Simulation summary

CaAgBi (No. 186), (10-13) face by DFT-r2SCAN → surface energy 0.67 J m⁻²
GaAlAsP (No. 160) by DFT-HSE06 → calculated E_gap 2.10 eV
Rb3OCl (Pnma) by DFT-HSE06 → calculated E_gap 2.52 eV
NaBaNb2O6 (No. 123) by PBEsol+DMFT at 600 K, paramagnetic → DMFT mass enhancement 1.15, Sommerfeld coefficient γ per formula unit from DMFT 6.2 mJ/(mol K²), largest equal-time local moment along one axis in DMFT 1.42 μB, largest long-lived local moment of the paramagnet along a single axis from dynamical mean-field theory 0.11 μB, DMFT spectral gap in the paramagnetic state 0.0 eV
NdCBr (No. 12) by vdW-DF-cx (remark: 4f moments left out) → net spin moment 0.00 μ_B/atom
Cu2CdGeTe3Se (No. 8) by DFT-r2SCAN → density 5.91 g/cc, decomposition energy ΔEd (compound minus competing phases) 23 meV/atom, atomization energy per atom 3.03 eV/atom
Rb2Ba6Sb5HO (I4/mcm) by DFT-r2SCAN → cell volume per atom 37.2 Å³/atom
MnTe (F-43m) by r2SCANh → maximum on-site magnetic moment 4.47 μB, Js 0.00 T, energy advantage of parallel spin alignment over the best alternative arrangement -65 meV per magnetic atom; vs experimental value: MnTe (NiAs type, P63/mmc): ordered moment 5 μB (for Mn)
HfV3O9 (No. 9) by DFT-HSE06 → cell volume per atom 17.0 Å³/atom
AcAgBi2 (No. 129) by r2SCAN+rVV10 → cell volume per atom 30.0 Å³/atom
HfZrN (Pmn21) by DFT-r2SCAN → density 9.99 g/cc, decomposition energy ΔEd (compound minus competing phases) 3 meV/atom, atomization energy per atom 6.98 eV/atom, N(EF) 0.42 per eV per atom
Th6Mn23 (No. 225), (311) face by DFT-r2SCAN → surface energy 1.70 J m⁻²